When an isolated slab with 12 metal-atom layers built from bulk ferroelectric Pca21 ZrO<sub>2</sub> in the (011) orientation (polar axis along c, clean surfaces) is calculated with r2SCAN+rVV10 (remark: this method missed its lab check; it may have no barrier to the lower form; only metastable), the cation layer 7–8 spacing change vs. bulk (layer 1 at the positive polar face) is -2.0 %, the cation layer 8–9 spacing change vs. bulk (layer 1 at the positive polar face) is 4.6 %, the cation layer 9–10 spacing change vs. bulk (layer 1 at the positive polar face) is -5.8 %, the cation layer 10–11 spacing change vs. bulk (layer 1 at the positive polar face) is 11.5 % and the cation layer 11–12 spacing change vs. bulk (layer 1 at the positive polar face) is -17.1 %.